DFT results

| Compound | Space group | Case | Method | Remark | Result |
|---|---|---|---|---|---|
| Cu3Mn | R-3m | - | HSE12s | not the ground state | calculated bandgap 0.00 eV |
| ScSn2TaO6 | Amm2 | - | rev-vdW-DF2 | - | calculated bandgap 2.35 eV |
| NaLiAgBi | F-43m | on the lattice of NaLiAgSb | PBEsol | - | average nearest-neighbor distance ⟨d_NN⟩ 2.938 angstrom; Bi-site bond length averaged over the 8 nearest neighbours 2.938 angstrom |
| tetragonal strontium hafnate | I4/mcm | +4.5% equibiaxial strain in (100) | r2SCAN | - | lowest ω_opt(Γ) (< 0 if imaginary) -50.62 cm^-1; mean high-frequency relative permittivity 4.096; polarization-averaged long-wavelength refractive index 2.024 |
| La6SnSiC2 | Fm-3m | - | HISS | - | maximum phonon frequency at Γ (simulation cell) 415.5 cm^-1; ν (Hill average) 0.216; speed of sound (longitudinal, polycrystalline) 4.754 km/s; S-wave velocity of the polycrystalline material 2.861 km/s; Debye characteristic temperature from elastic data 311.1 K |
| BaSrSbF | P4/nmm | lattice fixed to that of BaSrBiF | r2SCAN | - | average nearest-neighbor distance ⟨d_NN⟩ 3.022 angstrom; Sb-site bond length averaged over the 4 nearest neighbours 3.290 angstrom |
| BaSrCa2S4 | Cmmm | - | HSE06 | doubtful | electron band mass 0.42 m_e |
| LaAu2ZnGa2 | P-3m1 | - | r2SCAN+D3(BJ) | - | average DOS within approximately ±0.2 eV of the Fermi level 0.433 states/eV per atom; free-carrier plasma energy averaged over all directions 5.108 eV; basal-plane Drude plasma energy ħω_p 5.551 eV; c-axis Drude plasma frequency 4.077 eV; bulk resistivity × MFP, directional mean 13.01 10⁻¹⁶ Ω m²; in-plane ρλ product 11.65 10⁻¹⁶ Ω m² |
| Pb9Te2Se | C2/m | - | r2SCAN+SOC | - | average DOS within approximately ±0.4 eV of the Fermi level 0.483 states/eV per atom |
| YRh2Sn | I4/mmm | shear strain of +4.5% between the [110] and [001] directions | HSE06 | without LO-TO splitting | highest optical phonon frequency at Γ 215 cm^-1 |
| AgSc2Au | Fm-3m | lattice fixed to that of MgSc2Au | r2SCAN | - | average nearest-neighbor distance ⟨d_NN⟩ 2.986 angstrom; Ag-site bond length averaged over the 8 nearest neighbours 2.986 angstrom |
| Zn2ZrO4 | Imma | - | HISS | - | calculated bandgap 4.91 eV |
| CdHg2Zn2Se5 | R3m | - | r2SCAN | - | formation enthalpy -0.56 eV atom⁻¹ |
| K2CuF2Br2 | C2/m | - | HSE06 | without LO-TO splitting | highest optical phonon frequency at Γ 528 cm^-1 |
| LaCu2Al | R-3m | - | vdW-DF2 | - | bulk modulus K 68 GPa |
| AgBi3O6 | P2/m | - | MACE-MPA-0 (machine-learned potential) | - | modulus of rigidity (Hill average) 23.89 GPa; modulus of elasticity (Hill average) 65.22 GPa; ν (Hill average) 0.365; speed of sound (longitudinal, polycrystalline) 3.607 km/s; S-wave velocity of the polycrystalline material 1.664 km/s; Debye characteristic temperature from elastic data 221.5 K |